First-principles data

r2SCAN predicts that a nitrogen interstitial in titanium molybdenum carbide Ti3MoC3 (space group Cmcm) has a ΔV on adding one N atom of 1.4 Å^3 and a M_tot(host cell + one N atom) − M_tot(host cell) of 0.00 Bohr magnetons.
r2SCAN, against HSE06's band edges gives thallium at the lead position in lead zirconium titanium oxide Pb3ZrTi2O9 (space group Pmm2) a position of the defect's donor level below E_CBM of 2.68 eV, a deepest defect transition level, from the nearer of the VBM and CBM of 0.71 eV, an energy of the defect's acceptor level (E_VBM = 0) of 0.71 eV, a classical energy barrier to non-radiative capture at the defect of 0.94 eV and a peak position of the acceptor luminescence band of 1.89 eV.
the RPA on the rivals' mixture (on r2SCAN's orbitals) predicts that the platinum selenide Pt5Se8 (space group F-43m) has an energy relative to the competing phase assemblage in the random-phase approximation of 82 meV/atom.
r2SCAN gives the (211) surface of CoGa2 intermetallic (space group P4/mmm) an E_vac − EF of 4.53 eV.
RPBE predicts that the (01-15) surface of Fe3Co2 intermetallic (space group R-3m) has a DFT (RPBE) adsorption energy for O* of -0.392 eV.
r2SCAN predicts that the (10-1) surface of Ba2ZnGa intermetallic (space group P21/m) has a surface energy σ of 0.36 J/m^2.
r2SCAN+rVV10 predicts that the (041) surface of CsNd2Ag3Te5 (space group Cmcm) (remark: perhaps lowered by a distortion) has a surface energy σ of 0.46 J/m^2.
r2SCAN gives HfZrIr (space group Fmmm) a shear modulus G of 40 GPa and a Young's modulus of elasticity of 110 GPa.